## Sc3P2Se in P63/mmc
r²SCAN results
formation energy: -1.82 eV per atom

## Ti-Ni-Ga compound TiNi2Ga2 in Pmmn
r²SCAN results
mean interband ε2 from 800 to 2500 nm: 31

## Sr-Al-Sn compound Sr2AlSn2 in Ibam
r²SCAN results
wavelength (dip in reflectance): 400 nm
reflectance (dip in reflectance): 43 %

## Y2Zn3Ga4Al in P-4m2
r²SCAN results
volume: 18.1 Å³ per atom